formula & functional & shortest bond from adsorbate Nb to surface Si [Å] & shortest bond from adsorbate Nb to surface Nb [Å] & shortest bond from adsorbate C to surface Si [Å] & shortest bond from adsorbate C to surface Nb [Å] & longest C-C bond length within the adsorbate [Å] & longest Nb-C bond length within the adsorbate [Å] \\
\hline
NbCp2 adsorbed on Si-terminated NbSi2(10-12) & rev-vdW-DF2 & 2.57 & 2.93 & 1.97 & 2.46 & 1.50 & 2.50 \\